PBE+D3(BJ) gives NaGaSeTe [No. 156] a computed E_g of 0.0 eV.